Pmc2₁ AlGaN₂ (010) [wurtzite (10-10)] covered by P6₃/mmc Co (101̄1) by r2SCAN+rVV10 (remark: this method failed a lab check: work of separation) => work of separation per unit area 2.59 J/m^2
P6₃/mmc Mg (0001) covered by I4/mmm NbPd₃ (112) by r2SCAN+rVV10 => work of separation per unit area 2.69 J/m^2, shortest film–substrate distance 2.49 Å, contact potential difference V_CPD 1.14 eV
R3̄m CuGaO₂ (011̄2) covered by F4̄3m InAs (110) by r2SCAN+rVV10 => work of separation per unit area 0.876 J/m^2, shortest film–substrate distance 2.34 Å, interface dipole potential -0.0923 eV
Fm3̄m LiF (100) covered by P4̄m2 AlInP₂ (112) [zincblende (110)], fit 2 by r2SCAN+rVV10 => work of separation per unit area 0.399 J/m^2, shortest film–substrate distance 1.81 Å, interface dipole potential 1.91 eV
P63/mmc BN(0001) on P63/m Si3N4(0001), fit 2 by r2SCAN+rVV10 => work of separation per unit area 0.418 J/m^2, shortest film–substrate distance 1.67 Å, interface dipole potential 0.154 eV
R3̄m YOF (011̄2) covered by Fm3̄m CaF₂ (111), fit 2 by r2SCAN+rVV10 => work of separation per unit area 1.47 J/m^2, shortest film–substrate distance 2.32 Å, interface dipole potential -0.305 eV
Im-3m Na(111) on P63/mmc Ti(0001) by r2SCAN+rVV10 => work of separation per unit area 1.29 J/m^2, shortest film–substrate distance 3.15 Å, contact potential difference V_CPD -2.01 eV
I4/mmm Ba₂ZrO₄ (001) covered by I4̄2d MgGeAs₂ (001) by r2SCAN+rVV10 => work of separation per unit area 1.06 J/m^2, shortest film–substrate distance 1.92 Å, interface dipole potential 3.55 eV
R-3m Ti8C5(0001) on Cmcm SrSn(010) by r2SCAN+rVV10 => work of separation per unit area 1.73 J/m^2, shortest film–substrate distance 2.20 Å, contact potential difference V_CPD 3.12 eV
Fm-3m CaO(100) on R3m GeTe(11-20) by r2SCAN+rVV10 => work of separation per unit area 0.493 J/m^2, shortest film–substrate distance 1.84 Å, interface dipole potential -1.64 eV
Pm3̄m CsPbCl₃ (110) covered by Fm3̄m Ag (110), fit 2 by r2SCAN+rVV10 (remark: this method failed a lab check: work of separation) => work of separation per unit area 0.509 J/m^2
Fd-3m La2Hf2O7(110) on Fm-3m K2Se(110) by r2SCAN+rVV10 => work of separation per unit area 0.569 J/m^2, shortest film–substrate distance 2.63 Å, interface dipole potential -0.121 eV
R3̄ SbI₃ (0001) covered by C2/c SrSiO₃ (101̄) by r2SCAN+rVV10 => work of separation per unit area 0.353 J/m^2, shortest film–substrate distance 2.01 Å, interface dipole potential -0.561 eV
Fm-3m MgO(100) on Fd-3m MgRh2O4(110), fit 2 by r2SCAN+rVV10 => work of separation per unit area 1.33 J/m^2, shortest film–substrate distance 2.08 Å, interface dipole potential -0.611 eV
P3̄m1 CaMg₂Bi₂ (011̄1) covered by Pnma SnS (100), fit 2 by r2SCAN+rVV10 => work of separation per unit area 0.236 J/m^2, shortest film–substrate distance 3.42 Å, interface dipole potential 0.234 eV
P6₃/mmc Ru (101̄1) covered by Fm3̄m NbN (100), fit 3 by r2SCAN+rVV10 => work of separation per unit area 3.67 J/m^2, shortest film–substrate distance 2.18 Å, contact potential difference V_CPD -2.07 eV
Pt(111) on Ta2O5(100) (B-type pentoxide structure) by r2SCAN+rVV10 (remark: this method failed a lab check: a work of adhesion's change between two substrates) => interface separation energy 0.870 J/m^2, work of adhesion (capped at twice the metal surface energy) 0.871 J/m^2, Young–Dupré contact angle 126 deg
P6₃/mmc Pt₂B (0001) covered by I4/mmm Pa (101) by r2SCAN+rVV10 => work of separation per unit area 4.42 J/m^2, shortest film–substrate distance 2.88 Å, contact potential difference V_CPD -1.87 eV
I4/mmm KAgO (101) covered by P6₃/mmc WSe₂ (0001) by r2SCAN+rVV10 => work of separation per unit area 0.237 J/m^2, shortest film–substrate distance 3.10 Å, interface dipole potential 1.08 eV
Fddd Sc₂Se₃ (001) covered by Cmcm Nb₂B₃ (010) by r2SCAN+rVV10 (remark: this method failed a lab check: work of separation) => work of separation per unit area 1.66 J/m^2
Pnma Ba₃GeO (010) covered by R3̄m NaInS₂ (101̄4) by r2SCAN+rVV10 => work of separation per unit area 0.664 J/m^2, shortest film–substrate distance 2.09 Å, interface dipole potential 1.65 eV
I4̄2d AgInTe₂ (001) covered by P4/nmm SrHBr (001) by r2SCAN+rVV10 => work of separation per unit area 0.131 J/m^2, shortest film–substrate distance 3.69 Å, interface dipole potential 0.0294 eV
P4₃2₁2 Y₂Ge₂O₇ (101) covered by F4̄3m InSb (110), fit 2 by r2SCAN+rVV10 => work of separation per unit area 0.738 J/m^2, shortest film–substrate distance 2.16 Å, interface dipole potential 0.481 eV
I4/mmm BaO₂ (110) covered by P3̄m1 ZrTe₂ (0001) by r2SCAN+rVV10 (remark: this method failed a lab check: work of separation) => work of separation per unit area 0.413 J/m^2
P6₃/mmc Ru (101̄1) covered by Imm2 Cu₂SnTe₃ (121), fit 4 by r2SCAN+rVV10 => work of separation per unit area 2.63 J/m^2, shortest film–substrate distance 2.53 Å, contact potential difference V_CPD -0.159 eV
Fm3̄m CaS (100) covered by R3̄m PtCoO₂ (0001) by r2SCAN+rVV10 (remark: this method failed a lab check: work of separation) => work of separation per unit area 2.16 J/m^2
F4̄3m BN (110) covered by Ia3̄ In₂O₃ (110) by r2SCAN+rVV10 => work of separation per unit area 2.13 J/m^2, shortest film–substrate distance 1.48 Å, interface dipole potential -2.15 eV
Pm3̄m CsBr (110) covered by Fm3̄m Cu (110) by r2SCAN+rVV10 (remark: this method failed a lab check: work of separation) => work of separation per unit area 0.507 J/m^2
Fd3̄m Si (111) covered by Fdd2 PdF₄ (110) by r2SCAN+rVV10 => work of separation per unit area 4.21 J/m^2, shortest film–substrate distance 1.59 Å, interface dipole potential 3.96 eV
P6₃mc AlN (112̄0) covered by R3̄m Sb₂Te₃ (0001) by r2SCAN+rVV10 => work of separation per unit area 0.472 J/m^2, shortest film–substrate distance 2.87 Å, interface dipole potential -0.484 eV
Im-3m W(100) on P4/mmm TiAl(001), fit 2 by r2SCAN+rVV10 => work of separation per unit area 5.47 J/m^2, shortest film–substrate distance 2.60 Å, contact potential difference V_CPD -0.228 eV
I4̄2d CuGaS₂ (101) covered by P6₃mc BeO (112̄0) by r2SCAN+rVV10 => work of separation per unit area 0.336 J/m^2, shortest film–substrate distance 2.08 Å, interface dipole potential -0.498 eV